DD-PBE0 on HSE06 geometries predicts that the Hf–Mg complex (Hf_Al–Mg_Al) in theta-Al₂O₃ (charge +1, spin 1/2, on the Al site with 6 O at a mean 1.93 Å and the Al site with 6 O at a mean 1.93 Å, about C1 symmetry, nucleus: Al with 4 O at 1.73 to 1.83 Å, 1.83 Å from the atom with the most spin) (remark: HSE06, which gave the structure, may spread the hole too far; the isotropic part lacks core polarization) has an isotropic hyperfine parameter a for ²⁷Al of -23.2 MHz and a b(²⁷Al) = (A∥ − A_iso)/2 of 1.41 MHz.
PBEsol on HSE06 geometries gives Ge on Al's site next to Li on Al's site in wurtzite AlN (P63mc) (charge 0, spin 1/2, about Cs symmetry, nucleus: Al with 4 N at 1.87 to 1.91 Å, 1.89 Å from the atom with the most spin, mean of 2 alike) (remark: the isotropic part lacks core polarization) an isotropic hyperfine parameter a for ²⁷Al of -19.5 MHz and a b(²⁷Al) = (A∥ − A_iso)/2 of 0.69 MHz.